crystal	system	method	remark	binding energy offset of the zirconium 3d5/2 photoemission peak from the substrate's own peak [eV]	initial-state contribution to the Zr 3d5/2 core-level shift relative to the substrate peak [eV]	final-state component of the Zr 3d5/2 CLS (referenced to the substrate line) [eV]
hydroxylated m-ZrO$_2$($\bar{1}$11) slab with 4.5 bridge-bonded OH per nm² of surface	surface Zr atom (bonded to 6 O; 1.3 Å below the adsorbate-free surface's top heavy atom) beside the adsorbed product of the step O-H* + (O)2Zr(C5H5)(NMe2)* → (O)3Zr(C5H5)* + HNMe2 (earlier: ZrCp(NMe2)3 binds at O-H and loses NMe2 as HNMe2, then the grafted group loses NMe2 as HNMe2 to another O-H), θ = 0.75 nm⁻²	r²SCAN ΔSCF on r²SCAN+rVV10 geometries	its lab check passed, but had no case like this; the product may have lower forms; less sure for a transition metal in a compound	-0.07	-0.19	0.12